Simulation summary

Q: What does DFT (PBEsol) give for Hf<sub>0.5</sub>Zr<sub>0.5</sub>O<sub>2</sub> in the polar orthorhombic Pca2_1 structure with V replacing 12.5% of the cations and 3.12% of the cation sites left empty for charge compensation (fully relaxed Zr<sub>14</sub>Hf<sub>13</sub>V<sub>4</sub>O<sub>64</sub> supercell, one special quasi-random structure) (remark: not checked against measurements)?
A: The lattice constant a is 5.298 Å, the lattice constant b is 4.988 Å and the lattice constant c is 5.050 Å.

Q: What does r2SCAN ΔSCF on r2SCAN+rVV10 geometries give for a C atom (in C4H9S; bonded to 2 H, C and S) of reacted BuSH (split into C4H9S (on Ru) and H (on Ru)) on clean Ru(0001) surface (areal coverage of 0.99 per square nanometer) (remark: its lab check passed, but had no case like this; other products may be lower)?
A: The core-level C 1s binding energy (from the Fermi level, calibrated to one measured line) is 284.87 eV.

Task: estimate the r2SCAN on r2SCAN+rVV10 geometries result for one H2O molecule in a-SiCN:H with 21 at.% H (modeled as Si<sub>46</sub>N<sub>32</sub>C<sub>26</sub>H<sub>28</sub>) (at the minimum-energy site of one simulation cell, centre 1.9 Å from the closest atom of the guest-free glass, closest contact H···H = 1.59 Å) (remark: not checked against measurements; the glass is a bond-switching model; for the intact gas, which may also react with the glass).
Answer: solution energy (from the free gas, negative if bound) -0.35 eV

Task: estimate the HSE06 on r2SCAN geometries result for an In atom (neighbours O at 2.04, 2.06, 2.20 and 2.25 Å; nearest metal In at 3.26 Å; 2.31 Å from the defect) with the most spin in its sphere at an O vacancy (charge +1; the missing O was bonded to 3 In; nearest metals In at 2.1 Å, In at 2.3 Å, In at 2.5 Å, Ga at 3.2 Å and Zn at 3.6 Å) in underdense amorphous InGaZnO<sub>4</sub> of density 4.75 g/cm³ (remark: a learned potential made the glass; it may ionize in a larger cell; this form is never the stable one in HSE06).
Answer: net s spin on the atom (in its PAW sphere) 0.060 electrons, net p spin on the atom (in its PAW sphere) 0.007 electrons and net d spin on the atom (in its PAW sphere) 0.007 electrons

Task: estimate the harmonic transition-state theory on optB88-vdW//rev-vdW-DF2 result for the Al(C<sub>2</sub>H<sub>5</sub>)F<sub>2</sub>* → AlF<sub>2</sub>* + C<sub>2</sub>H<sub>5</sub>* reaction on aluminum-terminated γ-TiAl(110) (remark: the same calculation in rev-vdW-DF2 missed its lab check on barriers; no saddle was found on the path).
Answer: log10 of the forward rate constant in s⁻¹ (200 °C) 7.4, log10 of the forward rate constant in s⁻¹ (300 °C) 8.6, log10 of the forward rate constant in s⁻¹ (400 °C) 9.4, log10 of the backward rate constant in s⁻¹ (300 °C, per site at unit coverages) 12.6 and log10 of the reaction probability per collision from the gas (300 °C) 0.0

Task: estimate the rev-vdW-DF2 result for the reaction CH3NC(CH3)NCH2* + O* → CH3NC(CH3)NCH* + OH* on Ir(111).
Answer: C-H distance in the transition state (breaking bond) 1.38 Å, H-O distance in the transition state (forming bond) 1.27 Å, magnitude of the transition state's imaginary frequency (rigid slab) 1539 cm-1, net Bader charge on the adsorbate in the transition state -0.85 e and zero-point correction to the forward barrier -0.16 eV

Q: What does HSE06 + one-dimensional multiphonon theory give for O-site S (S<sub>O</sub>) in baddeleyite (zirconium oxide) (O site with 3 Zr ligands, mean bond length 2.09 Å, net spin moment 1 μB when the charge is +1 and 0 μB when it is 0) (remark: it has rearranged away from the named sites; one charge is never the lowest (negative U); the host also self-traps holes; depends on where the coupling is taken; such values missed their lab check badly, and real capture can be far faster)?
A: The direct multiphonon capture cross-section at 300 K (hole capture at charge 0) is 4.4e-16 cm², the direct multiphonon capture cross-section at 150 K (hole capture at charge 0) is 4.3e-16 cm², the direct multiphonon capture cross-section at 450 K (hole capture at charge 0) is 5.5e-16 cm², the direct multiphonon capture coefficient at 300 K (hole capture at charge 0) is 2.8e-09 cm³/s and the activation energy of the capture cross-section near 300 K (hole capture at charge 0) is 0.01 eV.

Task: estimate the hybrid DFT (HSE06) result for wurtzite GaN containing 25 at.% dysprosium relative to total cations (zero external stress, random alloy modelled by one Ga<sub>36</sub>Dy<sub>12</sub>N<sub>48</sub> SQS, no domain walls) (remark: not checked against measurements).
Answer: elastic constant C11 264 GPa, elastic constant C12 126 GPa, elastic constant C13 113 GPa, elastic constant C33 253 GPa and elastic constant C44 73 GPa

Task: estimate the ωB97M-V//ωB97X-D3(BJ) result for the gas-phase formation of SiCl<sub>3</sub>N(CH<sub>3</sub>)<sub>2</sub> and SiH<sub>4</sub> from SiHCl<sub>3</sub> and SiH<sub>3</sub>N(CH<sub>3</sub>)<sub>2</sub> via ligand exchange (remark: not checked against measurements; part of the path wasn't followed, so the barrier may be higher).
Answer: activation enthalpy at 298 K (from separated reactants, singlet path) 77.8 kJ/mol

Task: estimate the r2SCAN-D4/SMD//B3LYP-D4 result for OH⁻-mediated Si–N bond breaking in the Si(NH<sub>2</sub>)<sub>2</sub>F-N(SiH<sub>3</sub>)<sub>2</sub> cluster model of silicon nitride in water (3 added explicit waters, c(etchant) = 1 mol/L, along the associative path) (remark: this method missed its lab check; probably overstates the barrier, as another protonated group would leave first; ωB97M-V's Si-N barriers are far below those from measured etch rates).
Answer: Gibbs energy barrier at 25 °C (largest rise from the reactants or any minimum reached first, even off the path) 48.7 kJ/mol and log10 of the Eyring rate per bond in s⁻¹ (25 °C, 1 mol/L of etchant) 4.3

Task: estimate the transition-state theory on rev-vdW-DF2//r2SCAN+rVV10 result for the reaction O-[C6H15Si]* + Ru(EtCp)2 → O-Ru(EtCp)* + [C6H15Si]EtCp (Ru(EtCp)2 = bis(ethylcyclopentadienyl)ruthenium) at a full inhibitor layer of butyl(dimethylamino)dimethylsilane (bound by SiMe2(nBu)(NMe2) + H* → SiC6H15* + C2H7N; 2.1 per nm²), less one molecule per cell, on a-SiO<sub>2</sub> with an OH site density of 4.1 sites/nm² (at a gas pressure of 10 Pa, in a 1.45 nm² simulation cell) (remark: not checked against measurements; a higher saddle may lie on the way; from a constrained structure, not a true saddle; one patch of a glass that a learned potential made; the slab has a lower form; with estimated vibrations).
Answer: log10 of the rate constant of the reaction from the adsorbed state in s⁻¹ (250 °C) -26.7

Task: estimate the hybrid DFT (HSE06) result for self-trapped holes (a peroxide at charge +2) in amorphous In-Ga oxide (In:Ga = 3:1) (on atoms within a few Å of an O site at the top of the valence band, originally bonded to Ga at 1.81 Å, In at 2.08 Å, In at 2.09 Å) (remark: a learned potential made the glass; not checked against measurements, and a related check on crystals missed; one site in one model).
Answer: transition level below conduction band (+2/0) 1.29 eV and transition level above valence band (+2/0) 0.97 eV

Task: estimate the harmonic transition-state theory on rev-vdW-DF2 result for the reaction Al(C2H5)3* → Al(C2H5)2* + C2H5* on Al/Ni-terminated NiAl(110) precovered with 6.4 Cl per nm² (A = 0.94 nm²) (remark: this method missed its lab check on clean surfaces' barriers; the layer rearranges into a higher form than its reference, and a lower one may exist; the search may have missed a lower arrangement of the layer; may be too fast, as any rise to the separated fragments isn't counted).
Answer: log10 of the reaction probability per collision from the gas (300 °C, if the layer doesn't block it) -2.0

Task: estimate the ωB97X-D3(BJ) result for gaseous TaOCl3⁺ (doublet, cation of: trichlorooxotantalum).
Answer: Hirshfeld charge on the Ta atom 0.86 e, Hirshfeld charge on the O atom -0.07 e, least positive Hirshfeld charge on one Cl atom 0.06 e, most positive Hirshfeld charge on one Cl atom 0.09 e, Hirshfeld spin population on the Ta atom 0.02 and Hirshfeld spin population on the O atom 0.89

Task: estimate the r2SCAN+rVV10 result for adsorbed Al cluster of size n = 6 on Rh(111) (adsorbed without reacting with the surface) (remark: this method missed its lab check; a larger cell may hold a lower, longer shape; the program warned about an electronic state; the slab's magnetism may be an artefact).
Answer: energy of the heaped or upright form less the flat-lying form 2.63 eV

Task: estimate the ωB97M-V//PBE0-D3(BJ) result for the gas-phase reaction SiBr3I → SiBr3 + I.
Answer: reaction enthalpy at 298 K 279.7 kJ/mol

Task: estimate the scalar-relativistic PBE0 result for the O + Ta system (two neutral atoms in free space) (collision treated classically, repulsive wall only, lowest state found, as a function of relative translational energy) (remark: not checked against measurements).
Answer: momentum-transfer cross section (at 100 eV) 2.70 Å², momentum-transfer cross section (at 300 eV) 1.71 Å², momentum-transfer cross section (at 1000 eV) 0.908 Å² and momentum-transfer cross section (at 3000 eV) 0.442 Å²

Task: estimate the r2SCAN+rVV10 result for the reaction HBr(g) → Br(surface) + 1/2 H2(g) on Br adsorbed on clean Ag(100), coverage 18.1 nm⁻² (cell area 1.33 nm²) (remark: this method missed its lab check; a rebuilt layer, which a real surface needn't reach).
Answer: mean reaction energy (from zero up to this coverage) -0.89 eV

Q: What does r2SCAN on r2SCAN+rVV10 geometries give for the reaction Si-O + H2O → Si-OH + H-O of one molecule with one Si-O bond in a-CaMgSi<sub>2</sub>O<sub>6</sub> (scission of one typical 1.62 Å bond, first shell of attacked Si: 4 O, of departing O: 1 Si + 2 Ca, O-centered angles involving this bond 94° and 108°) (remark: not checked against measurements; a learned potential made the glass; other bonds change too; the search is unsure in glasses with a metal)?
A: The energy of the molecule beside the bond before it reacts (relative to the free gas and the empty glass) is 0.14 eV.

Q: What does rev-vdW-DF2 give for CCN* → CN* + C* on Al-terminated θ-CuAl<sub>2</sub>(001) (remark: the surface itself rearranges)?
A: The C-C distance in the transition state (breaking bond) is 2.37 Å, the magnitude of the transition state's imaginary frequency (rigid slab) is 75 cm-1, the net Bader charge on the adsorbate in the transition state is -3.65 e and the zero-point correction to the forward barrier is -0.09 eV.

Q: What does r2SCAN-D4//ωB97X-D3(BJ) give for dissociative electron capture by gaseous AsHBr<sub>2</sub> to give AsHBr⁻ and atomic bromine (remark: not checked against measurements)?
A: The thermochemical threshold energy at 0 K is 1.12 eV.

Q: What does B2GP-PLYP-D3(BJ)//ωB97X-D3(BJ) give for the gas-phase ion-pair dissociation e⁻ + AlCl2(PH3) → AlCl(PH3)⁺ + Cl⁻ + e⁻ (remark: not checked against measurements)?
A: The thermochemical threshold energy at 0 K is 7.38 eV.

Task: estimate the DFT (r2SCAN) result for a Ga atom (bonded to 5 O; to 6 O without the defect; 2.49 Å from the defect) at an O vacancy (charge +2; the missing O was bonded to 1 In and 2 Ga; nearest metals Ga at 2.0 Å, In at 2.4 Å, Ga at 2.5 Å, Ga at 3.4 Å and Ga at 3.7 Å) in amorphous In-Ga mixed oxide with a molar In-to-Ga ratio of 1:5 (remark: not checked against measurements; a learned potential made the glass; the structure isn't a minimum in HSE06; includes a lasting rearrangement of the glass; without the cell's charged background, about 0.2 eV higher per unit of positive charge; with the core hole its sign may differ).
Answer: initial-state Ga 1s binding-energy shift (relative to its element's mean in the defect-free film) -0.07 eV and initial-state Ga 1s binding-energy shift (relative to the same atom without the defect) 0.07 eV

Task: estimate the PBE0-D3(BJ)/SMD//B3LYP-D4 with 12 explicit outer waters result for the aqueous equilibrium [Cu(H2O)4]⁺ + C2H2O2S²⁻ ⇌ [Cu(C2H2O2S)(H2O)2]⁻ + 2 H2O (ligand, in any protonation state: thioglycolate) (remark: the same calculation in ωB97M-V/SMD missed its lab check; the method's mean absolute error on like measurements is 2.2 log units).
Answer: log10 of the binding constant at 25 °C 12.8